Cs2MoBr6 (cesium molybdenum bromide) (Fm-3m), selenium incorporated on the bromine sublattice, site fraction 1/24 | GAM | density of states within about 0.4 eV of the Fermi energy 0.382 states/eV per atom | spin polarization near EF 94.99 % | net spin magnetisation per cell 7 Bohr magnetons | maximum local spin moment 1.912 Bohr magnetons
trirutile Bi2MgO6, (001) slab, 4.9 Å slab | GGA-PBEsol | EA 6.13 eV
Mg2GeSe4 (I-42m), (101) slab, 15.7 Å slab | HSE06 hybrid DFT | EA 3.90 eV
Mn4Fe3NiGe4 (manganese iron nickel germanide) (Imm2) | r2SCAN meta-GGA (remark: doubtful) | E_f -0.12 eV/atom
Ti2Ni2CuAl5 intermetallic (P4/mbm), (100) slab, 17.4 Å slab | r2SCAN meta-GGA | workfunction 4.40 eV
ScZrF6 (Fm-3m), Hf substituting for Zr, 1 in 4 | WC (remark: doubtful: it includes the strain energy of another functional's geometry) | substitution energy 0.02 eV
Sr3ScFe2O9 (strontium scandium iron oxide) (P-3m1) | r2SCAN meta-GGA | density of states within about 0.4 eV of the Fermi energy 0.154 states/eV per atom | maximum local spin moment 2.929 Bohr magnetons
4H-SiC (P63mc), Ag substituting for Si (site 1 of 2), 25% Ag | r2SCAN meta-GGA | a-axis length 3.087 Å | cell length c 10.89 Å | average distance from the impurity site to the 4 nearest atoms 2.166 Å | volume change per atom 8.746 %